{"compound": "wurtzite AlN", "space_group": "P63mc", "system": "N vacancy", "method": "DD-RSH-CAM", "zero phonon line (electron capture at charge +2) [eV]": 4.88, "relaxation energy (electron capture at charge +2) [eV]": 1.16, "mean phonon energy (electron capture at charge +2) [meV]": 59, "lower bound on the Huang Rhys factor (electron capture at charge +2)": 19.5, "classical barrier to nonradiative capture (electron capture at charge +2) [eV]": 2.98, "emission peak if radiative (electron capture at charge +2) [eV]": 3.72}